First-principles data

Zn2HgSeTe2 [No. 119] was studied in DFT (PBEsol), where its bulk modulus equals 51 GPa.